formula, case, theory, remark, Bader effective charge of rhodium in the ground state [e], "final-state partial charge on Rh from Bader analysis, including the charge of the core hole [e]", highest minus lowest initial-state Rh 3d5/2 core-level shift (CLS) among like atoms [eV]
uncovered (111) face of rhodium, "surface Rh atom (bonded to 9 Rh, and to B of the adsorbate; level with the adsorbate-free surface's top heavy atom; one of 2 alike) beside reacted BCl3 (split into BCl2 (on Rh) and Cl (on Rh)), coverage 1.01 per nm²", r2SCAN on r2SCAN+rVV10 geometries, other products may be lower, -0.13, -0.23, 0.09